DFT results

When Cu2ZrTi (space group #99) is calculated with DFT-HSE06, the Debye characteristic temperature from elastic data is 388.0 K.
When In4Bi3P (space group P-43m) is calculated with BLYP, the atomic volume is 39.4 Å³/atom.
We ran DFT (LDA) on GaAgSi5 (space group #123) (constrained to the AgGaAl5 lattice) and found that its electronic density of states near the Fermi level (within about 0.2 eV) is 0.397 states/eV per atom.
We ran optB88-vdW on Sc2InAl2N5 (space group C2/m) (remark: doubtful: it includes the strain energy of another functional's geometry) and found that its E_f is -1.50 eV/atom.